DFT results

Q: What does PBEsol give for the (110) surface plane of intermetallic Sr₅AgZn₄ (P4/mmm) (10.7 Å film) (remark: doubtful)?
A: The density of states N(E) averaged over approximately EF ± 0.2 eV is 0.876 states/eV per atom.

Task: estimate the r2SCAN result for ordered CaMg₅Al₀.₅InGa₀.₅ (C2) (remark: doubtful).
Answer: density of states N(E) averaged over approximately EF ± 0.4 eV 0.317 states/eV per atom

Task: estimate the r2SCAN result for scandium manganese sulfide (Sc₃MnS₄) (Pm-3m).
Answer: volume 18 A^3/atom

Task: estimate the optB88-vdW result for ordered PtSe₁.₂₅S₀.₂₅Te₀.₅ (P1) (remark: doubtful: it includes the strain energy of another functional's geometry).
Answer: formation enthalpy -0.3 eV per atom

Q: What does WC give for the (110) surface plane of intermetallic Y₄AgZn (P4/mmm) (7.5 Å film) (remark: doubtful: it includes the strain energy of another functional's geometry)?
A: The E_surf is 1.0 J/m².

Task: estimate the rVV10 result for the neutral Se vacancy (site 4 of 9) in tantalum selenide (Ta₂Se₉) (P-1) (44-atom cell, Ta-rich) (remark: doubtful: the cell, or its vacuum, may be too small for this result).
Answer: ΔEf 0.0 eV

Task: estimate the LDA result for a neutral N vacancy (site 1 of 3) in YScN2 (C2) (36-atom cell).
Answer: calculated electronic gap between occupied and empty levels 0.000 eV

Q: What does HSE06 give for the (100) surface plane of iron boride (Fe₅B₂) (Cmmm) (7.2 Å film)?
A: The calculated bandgap is 0.0 eV.

Task: estimate the HSE06 result for the (010) surface plane of barium copper phosphide (BaCu₂P₄) (Fddd) (5.0 Å film) (remark: doubtful: it includes the strain energy of another functional's geometry).
Answer: E_surf 0.6 J/m²

Q: What does PET-MAD-S 1.6 (machine-learned potential) give for potassium silver chloride (K₄AgCl₅) (I4)?
A: The arithmetic mean of the Voigt and Reuss shear moduli is 10.32 GPa, the VRH-averaged elastic modulus E is 26.61 GPa, the elastic constant C11 is 44.77 GPa, the elastic constant C12 is 16.33 GPa, the elastic constant C13 is 7.24 GPa and the elastic constant C33 is 40.44 GPa.

Task: estimate the N12 result for the (100) surface of beta-PbO2 (P42/mnm) (12.5 Å film).
Answer: E_vac − E_CBM 7.3 eV

Task: estimate the MACE-MPA-0 (machine-learned potential) result for SrCu2In5 (C2/m).
Answer: formation enthalpy -0.2 eV per atom

Q: What does LDA give for Rb₆Zn₃PTe₅ (P-1) (close pair) (remark: doubtful: it includes the strain energy of another functional's geometry)?
A: The pairwise interaction energy ΔE_int (positive = repulsive) is -0.650 eV.

Q: What does r2SCAN+SOC give for the (001) surface of BaPdZn2 (Cmcm) (11.3 Å film)?
A: The density of states N(E) averaged over approximately EF ± 0.2 eV is 0.464 states/eV per atom.

Task: estimate the LDA result for substitutional Cd on the Sb site (site 3 of 3) in hexagonal Sb₂Te (P-3m1) (1 in 24).
Answer: density of states N(E) averaged over approximately EF ± 0.4 eV 0.271 states/eV per atom

Q: What does r2SCAN give for the (100) surface plane of gadolinium copper sulfide (GdCuS₂) (P2₁/c) (12.5 Å film)?
A: The ionization potential is 4.7 eV.

Q: What does PBEsol give for intermetallic HfPd₄In₃ (I4/mmm)?
A: The bulk modulus B is 147 GPa.

Q: What does PBEsol give for the (100) surface plane of intermetallic HfIr₈ (I4/mmm) (8.2 Å film)?
A: The work function is 5.0 eV.

Q: What does r2SCAN give for the (001) surface plane of intermetallic Ti₂Rh (Cmcm) (4.3 Å film)?
A: The E_surf is 2.0 J/m².

Q: What does PBEsol give for nickel tin arsenide (Ni₈SnAs₂) (P-1) (remark: without LO-TO splitting)?
A: The maximum zone-center phonon frequency (no LO-TO splitting) is 332 cm^-1.

Q: What does BEEF-vdW give for substitutional Sb on the S site (site 1 of 2) in cesium cobalt sulfide (CsCoS₂) (Immm) (1 in 16)?
A: The density of states N(E) averaged over approximately EF ± 0.4 eV is 0.880 states/eV per atom, the degree of spin polarisation around EF is -9.80 %, the total spin moment ms of the cell is 17.69 Bohr magnetons and the largest on-site spin moment is 1.888 Bohr magnetons.

Q: What does MGGAC give for the (100) surface of Ca2MoO5 (C2) (4.3 Å film)?
A: The ionization potential is 5.1 eV.

Q: What does PET-OMat-S (machine-learned potential) give for substitutional Fe on the Mn site in Ge₂MnSe₄ (R-3m) (1 in 4) (remark: doubtful: it includes the strain energy of another functional's geometry)?
A: The substitution energy E_sub is 0.9 eV.

Q: What does PBEsol give for substitutional In on the Ga site in titanium gallium phosphide (Ti₆Ga₂P) (P-62m) (1 in 6)?
A: The substitution energy E_sub is 1.1 eV.